When Mg6S3SeTe2 [Pmm2] is calculated with GGA-PBEsol, the m_e* is 0.23 m0.

We ran GGA-PBEsol on Ba2Ta2O7 [Fd-3m, no. 227] and found that its m_e* is 0.80 m0.

We ran r²SCAN on Mg3ScGaO6 [R3m, no. 160] (+2.25% shear deformation between [1-100] and [0001]) and found that its m_e* is 0.51 m0.

We ran PW91 on PbFe2TiO6 [R3] (remark: doubtful) and found that its m_e* is 4.45 m0.

We ran LAK on Hg3Cd4SeTe6 [Cm, no. 8] and found that its m_e* is 0.05 m0.

We ran GGA-PBEsol on GeSi5 [Pm, no. 6] (+1.2% shear deformation between [010] and [001]) and found that its m_e* is 0.32 m0.

We ran GGA-PBE on ScLuTa2O8 [P2, no. 3] and found that its m_e* is 1.86 m0.

We ran r²SCAN on SnGeSi10 [Cm, no. 8] ((100) plane strained biaxially by -2%) (remark: doubtful) and found that its m_e* is 0.31 m0.

When K2MnS2 [Ibam, no. 72] (+1.6% [100] uniaxial strain) is calculated with GGA-PBEsol (remark: doubtful), the m_e* is 3.94 m0.

When GaAlSb2 [Ima2, no. 46] is calculated with LDA, the m_e* is 0.04 m0.

When LaTaO4 [P-4m2] is calculated with LDA (VWN), the m_e* is 0.81 m0.

When ScLuF6 [P2/m, no. 10] is calculated with GGA-PBEsol (remark: doubtful), the m_e* is 3.19 m0.

We ran GGA-PBEsol on Cs2AgYF6 [Fm-3m, no. 225] (lattice parameters set to Cs2NaYF6 values) and found that its m_e* is 0.46 m0.

We ran GGA-PBE on BAl5P6 [Cm] and found that its m_e* is 0.40 m0.

When Li2BiNbO6 [Fm-3m, no. 225] (lattice parameters set to Li2TaNbO6 values) is calculated with GGA-PBEsol, the m_e* is 0.29 m0.

We ran GGA-PBEsol on RbBe2BO3F2 [R32, no. 155] ((0001) plane strained biaxially by -2.4%) and found that its m_e* is 0.55 m0.

We ran GGA-PBE on ScGaAl2N4 [P4mm, no. 99] (remark: doubtful) and found that its m_e* is 0.24 m0.

When a 2D sheet of InSe (+1.5% in-plane biaxial strain) is calculated with PBE+D3(BJ)+SOC, the m_e* is 0.17 m0.

We ran LDA on MgCdS2 [R-3m, no. 166] ((0001) plane strained biaxially by +1.5%) and found that its m_e* is 0.26 m0.

When MgB2ZrO6 [R-3, no. 148] is calculated with GGA-PBE, the m_e* is 2.40 m0.

When a 2D sheet of Sb2SeTe2 (uniaxially strained by +2% along a shortest lattice vector) is calculated with GGA-PBE, the m_e* is 0.10 m0.

We ran revTPSS on Sn3Si3N8 [Pm] (+2.4% biaxial strain in the (010) plane, other dimensions held) and found that its m_e* is 0.25 m0.

We ran rVV10 on MgSc2O4 [Fd-3m] and found that its m_e* is 0.89 m0.

We ran GGA-PBE on MgSnZn2O4 [P-42m, no. 111] (remark: doubtful) and found that its m_e* is 0.43 m0.

When ScAgSe2 [R3m] (on the lattice of ScAgS2) is calculated with GGA-PBE, the m_e* is 0.54 m0.

When TlGaSSe [P-6m2, no. 187] is calculated with r²SCAN+D4, the m_e* is 0.09 m0.

We ran GGA-PBE on SrCaZr2O6 [P4/mmm, no. 123] and found that its m_e* is 0.52 m0.

When Ga3P2As [P3m1] (+1.5% shear strain between [11-20] and [0001]) is calculated with LDA, the m_e* is 0.08 m0.

When YInAlGaO6 [R3, no. 146] (+1% biaxial strain in (0001), no Poisson relaxation) is calculated with r²SCAN, the m_e* is 0.35 m0.

We ran r²SCAN+SOC on cubic SrSnO3 (P = 8 GPa) and found that its m_e* is 0.25 m0.

When Pb2HfZrO6 [P4/mmm, no. 123] (P = 4 GPa) is calculated with GGA-PBEsol (remark: doubtful), the m_e* is 0.26 m0.

We ran r²SCAN on Sr2HfTiO6 [I4/m, no. 87] (remark: doubtful) and found that its m_e* is 0.81 m0.